First-principles data

Crystal; Symmetry; Theory; Result; measured
GaNbO4; C2/m; r²SCAN+rVV10; "mass density 5.07 g/cc; decomposition energy (negative if stable) 21 meV per atom; cohesive energy Ec 6.14 eV per atom"; -
B1 F5 Hg2; Imm2; rev-vdW-DF2; "mass density 6.20 g/cc; decomposition energy (negative if stable) 7 meV per atom"; -
Au1 Cl4 Cs2; P-1; rev-vdW-DF2; "mass density 4.37 g/cc; decomposition energy (negative if stable) 69 meV per atom; electronic DOS g(EF) 0.07 per eV per atom"; -
O2 Zr1; P21/m; r2SCAN; ion-clamped dielectric constant (r²SCAN) 4.75; O2 Zr1 (phase not stated): electronic permittivity 4.8 (from refractive index squared)
Ga4(NH3)(NH2)Cl9; P1; r²SCAN+D4; "mass density 2.64 g/cc; decomposition energy (negative if stable) 21 meV per atom"; -
alpha-Ta2C; -; r2SCAN; "mass density 14.99 g/cc; cohesive energy Ec 8.54 eV per atom; electronic DOS g(EF) 0.21 per eV per atom"; "density 15.1 g/cm³ (298 K); Ta2C (hexagonal): cohesive energy 8.58 eV per atom (atomization energy from thermochemical data at 298 K)"
ordered MoTe1.5Se0.5; P3m1; r²SCAN+rVV10, averaged at 300 K; mean hole effective mass mh* 1.618 mₑ; -
AlB2-type BaGa2; -; r2SCAN; "mass density 5.31 g/cc; decomposition energy (negative if stable) -53 meV per atom; cohesive energy Ec 3.15 eV per atom; electronic DOS g(EF) 0.61 per eV per atom"; -